r²SCAN run on MgSe4Zn3 [P-43m], Zn-site vanadium, atomically ordered alloy finished: distance from the V atom to its nearest neighbour, Se (charge +1) = 2.46 Å, displacement of the V atom from the lattice site (charge +1) = 0.01 Å, distance from the V atom to its nearest neighbour, Se (charge 0) = 2.54 Å, displacement of the V atom from the lattice site (charge 0) = 0.14 Å